Computed values

hybrid DFT (HSE06) run on (1 0 0) tetragonal Ti₂CO₂ surface in No. 119, slab thickness = 9.8 Å finished: CBM depth below vacuum = 3.81 eV
vdW-DF-C09 run on monoclinic NiPtO₄ in No. 12, isolated sheet, layer count 1 finished: CBM depth below vacuum = 6.90 eV
DFT (r2SCAN) run on (11-20) rhombohedral AlGaN₂ surface in No. 160, slab thickness = 7.8 Å finished: CBM depth below vacuum = 3.43 eV
DFT (PBEsol) run on (0 0 1) monoclinic SnGeO₄ surface in No. 14, slab thickness = 10.2 Å finished: CBM depth below vacuum = 6.29 eV
PBE+D3(BJ) run on (10-10) hexagonal diamond Sn surface in No. 194, H-terminated 8.0 Å slab finished: CBM depth below vacuum = 3.94 eV
DFT (PBE) run on InGaZnO4 in R3m, (11-20) surface, 6.7 Å film finished: CBM depth below vacuum = 4.80 eV
HSE06@PBE run on Pb2STe in P3m1, (11-20) surface, 8.6 Å film finished: CBM depth below vacuum = 3.71 eV
PBE+D3(BJ) run on ZrNCl in R-3m, sheet, 2 layers finished: CBM depth below vacuum = 4.75 eV